Computed values

MoP [P3m1, No. 156], substitutional carbon impurity at the phosphorus site, substitution level 1/18
functional: r2SCAN
substitution energy E$_{sub}$: 2.29 eV

Ba2TiPbO6 [P4mm], neutral Ba vacancy, 30-atom cell
functional: r2SCAN
average outward relaxation of the first-neighbor shell around the defect: 0.110 Å
maximum host-atom displacement: 0.333 Å

SnGeSeTe [R3m]
functional: PBEsol
cell parameter a: 4.174 Å
unit-cell parameter c: 20.86 Å
density: 6.300 g/cm^3
nearest-neighbor distance averaged over all atoms: 2.852 Å
minimum atomic pair distance r$_{min}$: 2.852 Å

ferroelectric TaLiO$_3$
functional: HSE06@PBE
calculated energy gap: 5.66 eV
lab value: band gap = 4.7 eV

HfSeTe [P3m1, No. 156], atomically thin sheet, 1L
functional: LDA
formation energy: -1.01 eV atom⁻¹

bct Sn [I4/mmm, No. 139], (110) surface plane, d$_{slab}$ = 5.0 Å
functional: PBE
nearest-neighbor distance averaged over all atoms: 3.224 Å
geometric slab thickness excluding atomic radii: 2.345 Å
minimum atomic pair distance r$_{min}$: 3.224 Å

SnPb$_4$Te$_5$ [R$\bar{3}$m, No. 166], (11$\bar{2}$0) surface plane, d$_{slab}$ = 4.5 Å
functional: PBEsol
ionization potential: 4.65 eV

zinc-blende InP [F-43m], (110) surface, 6.3 Å film
functional: PBE
electron affinity χ: 4.49 eV
lab value: electron affinity = 4.38 eV (single crystal, (110) face, photoelectric threshold minus gap)

tetragonal FeTe [P4/nmm], sheet, 1 layer
functional: PBE+D3(BJ)
cleaving energy: 0.59 J/m²

Mg4TeSSe2 [I-42m]
functional: PBE
formation energy: -1.14 eV atom⁻¹

GeSi$_3$ [P3m1, No. 156], neutral silicon antisite on the germanium site, cell size N$_{atoms}$ = 36
functional: LDA
calculated largest energy gap near the Fermi level: 0.305 eV
calculated gap between the highest occupied and lowest unoccupied levels: 0.305 eV

NbSe$_2$, substitutional bismuth impurity at the niobium site in a sheet, 25% Bi-doped
functional: r2SCAN
remark: doubtful
mean density of states in a window of roughly ±0.4 eV centred on E$_F$: 0.424 states/eV per atom

In3P2As [I4/mmm]
functional: LDA
mean density of states in a window of roughly ±0.2 eV centred on E$_F$: 0.525 states/eV per atom

hcp Rh [P63/mmc], (10-11) surface, 8.2 Å film
functional: optB88-vdW
mean density of states in a window of roughly ±0.2 eV centred on E$_F$: 1.773 states/eV per atom

SnCa [Cmcm, No. 63], (010) surface plane, d$_{slab}$ = 16.9 Å
functional: PBEsol
electron work function: 2.57 eV

InBP$_2$ [R3m, No. 160], (11$\bar{2}$0) surface plane, d$_{slab}$ = 7.4 Å
functional: PBE
nearest-neighbor distance averaged over all atoms: 2.096 Å
geometric slab thickness excluding atomic radii: 6.595 Å
minimum atomic pair distance r$_{min}$: 1.925 Å